Task: estimate the r2SCAN on HSE06 geometries result for Ti on the Hf site next to an O self-interstitial in monoclinic HfO₂ (charge +1, spin 1/2, about C1 symmetry, nucleus: O with 3 Hf at 2.04 to 2.13 Å and 1 O at 2.33 Å, 2.33 Å from the atom with the most spin) (remark: in a test radical the isotropic part was over 25% off the all-electron value).
Answer: isotropic ¹⁷O hyperfine constant A_iso -24.3 MHz and ¹⁷O dipolar hyperfine coupling T (A∥ = a_iso + 2T) -16.2 MHz

Task: estimate the DD-PBE0 on HSE06 geometries result for S on O's site next to interstitial Na in alpha-quartz SiO2 in P3221 (charge 0, spin 1/2, about C1 symmetry, nucleus: O with 2 Si at 1.59 to 1.70 Å and 1 Na at 2.17 Å, 1.7 Å from the atom with the most spin).
Answer: isotropic ¹⁷O hyperfine constant A_iso -27.5 MHz, ¹⁷O dipolar hyperfine coupling T (A∥ = a_iso + 2T) -2.21 MHz, quadrupolar coupling constant χ of oxygen-17 -5.85 MHz and Voronoi atomic spin population ρ 0.017 electrons